Calculated properties

gaseous Mo(NtBu), name: (tert-butylimido)molybdenum by ωB97M-V//ωB97X-D3(BJ) (remark: not checked against measurements) => vertical detachment energy of the anion 0.96 eV
intermediate in the gas-phase formation of Mo(NH2)2Cl4 from MoCl4 and N2H4 via oxidative addition, triplet state, old and new bonds both present by PW6B95-D3(BJ)//ωB97X-D3(BJ) (remark: not checked against measurements) => ΔH(298 K) relative to separated reactants -102.4 kJ mol⁻¹
Re_Mo-V_Se defect pair in a free-standing 2H-MoSe2 monolayer by HSE06 (remark: such values missed their lab check) => charge-state transition level (0/+) referenced to the VBM 0.47 eV, donor ionization energy (0/+) 1.50 eV, position of the +1/0 defect transition level relative to E_vac -5.25 eV, acceptor ionization energy (-/0) 1.47 eV, charge-state transition level (-/0) under the CBM 0.50 eV, position of the 0/-1 defect transition level relative to E_vac -4.25 eV
LaPdP in P63/mmc, hexagonal, r2SCAN-relaxed structure by r²SCAN + SOC + Boltzmann transport with a constant relaxation time (remark: the same calculation in r2SCAN missed its lab check on Hall coefficients for a constant mean free path; the mean Hall coefficient's sign depends on the scattering that is assumed; so anisotropic that a polycrystal's value can lie far from the mean) => low-field Hall coefficient R0 for H ∥ a at T = 295 K 31.1 ×10⁻¹⁰ m³/C, ordinary part of the weak-field Hall coefficient at 295 K for H//c (RH < 0 if electron-like) 39.9 ×10⁻¹⁰ m³/C, orientationally averaged weak-field ordinary Hall coefficient at 295 K 34.0 ×10⁻¹⁰ m³/C
amorphous InGaZnO4 of low density (5.24 g/cm³), O atom (bonded to 1 In, 1 Ga and 1 Zn; 3.97 Å from the defect) at interstitial H (charge -1; as a hydroxyl; nearest metals Zn at 2.5 Å, In at 2.7 Å, Zn at 2.7 Å, Ga at 3.0 Å and Zn at 3.2 Å) by r²SCAN (remark: not checked against measurements; a learned potential made the glass; metals trap two of the electrons, and in HSE06 such forms are almost never as stable as charge +1; includes a lasting rearrangement of the glass; without the cell's charged background, about 0.2 eV higher per unit of positive charge; with the core hole its sign may differ) => ΔEB(O 1s, initial state) with respect to the pristine-film O average 0.09 eV, initial-state chemical shift of the O 1s XPS binding energy from the same atom's defect-free value 0.12 eV
wurtzite AlN with C on 2.08% of the anion sites and O on 2.08% of the anion sites, stress-free, Al48CN46O cell by r²SCAN+rVV10 (remark: the same calculation in HSE06 missed its lab check) => theoretical energy band gap (counting any defect levels) 4.35 eV
HfO2/SiO2 on Si(110), Si atom (bonded to 1 H at 1.50 Å and 3 Si at 2.37 to 2.38 Å; 5.0 Å from the defect's centre; 0.6 Å into the Si from the Si/SiO2 interface at the channel's lower face) at interstitial H (charge +1; 1.5 Å into the amorphous SiO2 from the SiO2/HfO2 interface nearest the channel's lower face) in a stack by HSE06 ΔSCF (remark: atoms' shifts narrowly missed their lab check; one small model of the interface; the frozen core made Si's shifts 12% too large in test molecules) => Si 2p core-level shift relative to the mean binding energy inside defect-free Si 0.33 eV
amorphous SiO2 with 4.1 OH per nm², reaction C4H10O3P* + H* → BuPO3H2 at a full inhibitor layer of butylphosphonic acid (bound by BuPO3H2 + OH* → PC4H10O3* + H2O; 3.4 per nm²), 1.45 nm² cell by transition-state theory on optB88-vdW//r²SCAN+rVV10 (remark: r2SCAN+rVV10 missed its lab check on layers' densities and losses; one patch of a glass that a learned potential made; other bonds change too; the slab has a lower form) => log10 of the reverse rate constant in s⁻¹ at 250 °C 1.8, activation energy from the local Arrhenius slope for gaseous product desorption at 250 °C 2.86 eV, log10[k_des(product) (s⁻¹)] at 250 °C -7.1
Mg4Ir7As6 in Im-3m, cubic, r2SCAN-relaxed structure by PBEsol + Boltzmann transport with a constant mean free path (remark: not checked against measurements) => transverse orbital magnetoresistance ratio averaged over three axes for field times mean free path of 100 T nm 5.4 %, transverse orbital magnetoresistance ratio averaged over three axes for field times mean free path of 1000 T nm 68 %, longitudinal orbital MR (three-axis average, field × mean free path = 100 T nm) 2.7 %, longitudinal orbital MR (three-axis average, field × mean free path = 1000 T nm) 28 %
GaF3(01-12) with a single GaF3 unit added, reaction Ga(hfac)2* + F* → GaF(hfac)2(g) at the added Ga atom (originally bonded to 6 F), cell area 2.01 nm² by RPBE//r²SCAN+rVV10 (remark: not checked against measurements) => etch product desorption energy 0.35 eV
SiC in F-43m, cubic, C knock-on, 27.1 eV transferred to an atom coordinated to 4 Si, single event, 184 atoms per cell, 0 K, initial momentum along [0.75 0.4 1], 54° off the direction to a bonded atom, C lying 2.9 Å downrange at a lateral offset of 1.0 Å by r²SCAN molecular dynamics => recoil atom kinetic energy after 2.16 fs 25.21 eV, recoil atom kinetic energy after 3.24 fs 23.42 eV, recoil atom kinetic energy after 4.92 fs 20.66 eV, recoil atom kinetic energy after 7.31 fs 17.65 eV, recoil atom kinetic energy after 10.59 fs 14.01 eV, recoil atom kinetic energy after 15.87 fs 8.16 eV
Si-doped GaAs (F-43m, 6.25% of Ga sites substituted, 1.4×10²¹ cm⁻³), regularly spaced neutral dopants, constrained to the pristine r2SCAN cell, no SO coupling by TASK on r²SCAN geometries (remark: the same calculation in HSE06 missed its lab check) => rigid-band blue shift of the absorption edge of the undoped host at the same electron density 0.910 eV, optical effective mass m*_opt from rigidly filling the undoped host's conduction band with as many electrons 0.239 m0, unscreened plasma energy Ep for an equal density of conduction electrons in the frozen band structure of the undoped crystal 2.82 eV
CH2C(O)CHC(CH2)O* -> CH2CCHC(CH2)O* + O* on PtSi(011) with Si termination, in the b < a < c setting by harmonic transition-state theory on rev-vdW-DF2 (remark: this method missed its lab check on barriers; the barrier may be too low, as DFT didn't follow the whole path) => log10 kf(200 °C) in s⁻¹ -1.6, log10 kf(300 °C) in s⁻¹ 1.3, log10 kf(400 °C) in s⁻¹ 3.3
amorphous ternary oxide containing gallium and zinc in a mole ratio of 1 to 2, Zn atom (neighbours O at 1.93, 1.95 and 2.00 Å; H at 1.69 Å; nearest metal Zn at 3.02 Å; 1.69 Å from the defect) at interstitial H (charge 0; as H on metal; nearest metals Zn at 1.6 Å, Zn at 1.7 Å, Ga at 2.6 Å, Zn at 2.7 Å and Zn at 2.9 Å) by r²SCAN (remark: a learned potential made the glass; the structure isn't a minimum in HSE06; the isotropic part lacks core polarization; this form is never the stable one in HSE06) => contact hyperfine coupling to the Zn-67 nucleus -17.6 MHz, zinc-67 principal hyperfine parameter A of smallest magnitude -7.8 MHz, ⁶⁷Zn hyperfine tensor eigenvalue of second-largest magnitude -19.1 MHz, zinc-67 principal hyperfine parameter A of largest magnitude -26.0 MHz
lithium–rhenium neutral-atom pair in isolation, lowest state found, E(AB) − E(A) − E(B) by scalar-relativistic r²SCAN (remark: not checked against measurements; lacks spin-orbit coupling, which matters here) => interatomic potential energy U(r) at r = 2.2 Å -0.626 eV
amorphous Si3N4 surface with 4.3 NH2 nm⁻² and 4.3 NH nm⁻², MoO2Cl2 adsorbed on a full inhibitor layer of HCOOH (bound by HCOOH + NH2* → CHO2* + NH3; 4.3 per nm²), supercell area of 1.16 nm² by HSE06-D3(BJ)//r²SCAN+rVV10 (remark: not checked against measurements; one patch of a glass that a learned potential made; the slab has a lower form) => molecular adsorption energy (negative if bound) -1.09 eV